Simulation summary

Q: What does rVV10 give for neutral interstitial hydrogen in Ge$_5$Te$_6$ (C2/m, No. 12) (Ge-rich case, periodic cell with 33 atoms)?
A: The formation energy is 0.49 eV.

Task: estimate the r2SCAN+D3(BJ) result for a neutral yttrium-on-iridium antisite defect in Ir$_2$RuY$_4$ (R$\bar{3}$m, No. 166) (28-atom simulation cell, with respect to the elemental phases).
Answer: formation energy 4.22 eV

Task: estimate the r2SCAN+D3(BJ) result for a neutral potassium vacancy defect (site 1 of 2) in Br$_6$K$_2$RbSb (R3, No. 146) (40-atom simulation cell, with respect to the elemental phases).
Answer: formation energy 4.51 eV

Q: What does rVV10 give for a neutral sulfur vacancy defect (site 4 of 5) in Hf$_2$S$_{10}$Sn$_3$ (P$\bar{3}$m1, No. 164) (45-atom simulation cell, with respect to the elemental phases)?
A: The formation energy is 1.40 eV.

Q: What does SevenNet-0 (machine-learned potential) give for a neutral sulfur vacancy defect (next to 1 Cu and 3 In) in copper indium disulfide (R3m, No. 160) (28-atom simulation cell, with respect to the elemental phases)?
A: The formation energy is 1.35 eV.

Task: estimate the DFT (PBEsol) result for a neutral Al vacancy in Ta2AlC MAX phase (P63/mmc) (32-atom cell, from the pure elements).
Answer: formation energy 3.32 eV

Task: estimate the DFT (r2SCAN) result for a neutral strontium vacancy defect in AsCs$_2$PSr$_2$ (P4mm, No. 99) (24-atom simulation cell, with respect to the elemental phases).
Answer: formation energy 4.18 eV

Q: What does vdW-DF-cx give for a neutral cesium vacancy defect (10-fold site) in ordered Cs$_2$S$_{0.5}$Se$_{0.5}$ (R$\bar{3}$m, No. 166) (24-atom simulation cell, with respect to the elemental phases) (remark: doubtful: it includes the strain energy of another functional's geometry)?
A: The formation energy is 2.75 eV.

Q: What does vdW-DF3-opt1 give for a neutral phosphorus vacancy defect in Li$_5$PS (P4/mmm, No. 123) (56-atom simulation cell, with respect to the elemental phases) (remark: doubtful: it includes the strain energy of another functional's geometry)?
A: The formation energy is 4.44 eV.

Task: estimate the optB88-vdW result for a neutral Sb-on-Ir antisite (site 3 of 3) in Sr2Ir4SnSb3 (P-4m2) (30-atom cell, from the pure elements) (remark: doubtful: it includes the strain energy of another functional's geometry).
Answer: formation energy 2.01 eV

Task: estimate the r2SCAN+D3(BJ) result for neutral interstitial oxygen in clinohedrite (CaH$_2$O$_5$SiZn) (40-atom simulation cell, with respect to the elemental phases) (remark: doubtful: it includes the strain energy of another functional's geometry).
Answer: formation energy 1.35 eV

Q: What does AM05 give for a neutral antimony vacancy defect (next to 10 Ti) in AuSb$_5$Ti$_{10}$ (C2, No. 5) (32-atom simulation cell, with respect to the elemental phases) (remark: doubtful: it includes the strain energy of another functional's geometry)?
A: The formation energy is 4.47 eV.